r2SCAN+rVV10 gives the reaction O-AlMe2* + H2O → O-AlMe(OH)* + CH4 (co-reactant's ligand exchange; following O-H* + AlMe3 → O-AlMe2* + CH4; the grafted Al is bonded to one O and one OH of the surface) on α-cristobalite SiO2(101) with 4.9 single silanols per nm² (1.63 nm² cell) a zero-point vibrational contribution to the activation energy out of the adsorbed precursor state of -0.13 eV, a ΔZPE of the transition state relative to the separated reactants of -0.04 eV, a zero-point energy correction to the adsorption energy before reaction of 0.09 eV and a ZPE(separated products) − ZPE(separated reactants) of 0.03 eV.

r2SCAN+rVV10 gives the etch step (*Si)2(*SiCl)SiCl + HCl(g) → (*Si)2SiCl2 + *SiHCl (HCl breaking the Si-Si dimer bond; biaxially strained by -2%) on Si(100)(2×1) with two Cl atoms per dimer (one on each Si) (lateral cell size: 1.14 nm²) a barrier ZPE correction (referenced to the adsorbed initial state) of -0.03 eV, a ZPE(TS) − ZPE(separated reactants) of -0.02 eV, a ZPE correction to the reactant adsorption energy of 0.01 eV and a ZPE correction to ΔE_rxn (product relative to separated reactants) of 0.07 eV.

r2SCAN+rVV10 predicts that the reaction SiHCl2* → SiCl2* + H* (decomposition of an adsorbed fragment; the group's H moves to a surface Ge atom that is two bonds from its site, and its Si atom bonds to a surface Ge atom that is three or more bonds from its site) at the two atoms of one dimer (Ge-SiHCl2 and Ge-H) on Si(001) 2×1 surface with the first layer replaced by Ge, without co-adsorbates (2.36 nm² simulation cell) (remark: a bare dimer is flat rather than buckled in some state; its electronic state is in doubt) has a ZPE contribution to the activation energy of -0.03 eV.

r2SCAN+rVV10 predicts that the reaction NH3(g) → NH2* + H* (dissociative adsorption) at the two atoms of one dimer (bare Ge and bare Ge) on otherwise H-covered Ge(001)-2×1 (2.56 nm² cell) has a zero-point vibrational contribution to the activation energy out of the adsorbed precursor state of -0.20 eV, a ΔZPE of the transition state relative to the separated reactants of -0.08 eV, a zero-point energy correction to the adsorption energy before reaction of 0.12 eV and a ZPE(product) − ZPE(separated reactants) of -0.04 eV.